Calculated properties

Task: estimate the DFT-PBEsol result for Na2CuBi (Fm-3m) (at 8 GPa).
Answer: volume 19.1 Å³/atom